First-principles data

Formula  Space group  Case  experimental value  Theory  Remark  K0 [GPa]
half-Heusler ZrCoAs  -  -  -  PBE  -  152
PtAu  Pm-3m  -  -  RPBE  -  178
Ta2NbCrV2C4  Pm, #6  -  -  MACE-MPA-0 (machine-learned potential)  -  271
In6P5As  C222  -  -  PET-MAD-S 1.6 (machine-learned potential)  -  63
Na4PtPdC4  P-3m1, #164  -  -  PET-OMat-S (machine-learned potential)  -  49
TaGe  Fm-3m  on the lattice of HfGe  -  optB86b-vdW  -  101
Cd2ZnSeTe2  Imm2, #44  -  -  Stillinger-Weber (force field)  -  51
CdSc2O4  Fd-3m, #227  -  -  SevenNet-0+D3(BJ) (machine-learned potential)  -  140
Ti5WC3  Cm, #8  -  -  PET-MAD-S 1.6 (machine-learned potential)  -  169
MgCuAl4O8  F-43m  -  -  SevenNet-0 (machine-learned potential)  -  179
trigonal tellurium  P3121, #152  -  bulk modulus 23 GPa (298 K)  LDA  -  41
Lu3InN4  I4/mmm, #139  -  -  r2SCAN  -  184
NiAg  R-3m, #166  -  -  SevenNet-0 (machine-learned potential)  -  135
InBi  P4/nmm  -  -  LDA  -  41
TiSiC2  P3m1, #156  -  -  SevenNet-0 (machine-learned potential)  -  189
rock-salt indium nitride  Fm-3m, #225  on the lattice of HfN  InN (rock-salt, Fm-3m): bulk modulus 163 GPa (high-pressure phase, zero-pressure value, energy-dispersive XRD)  PBE  doubtful  250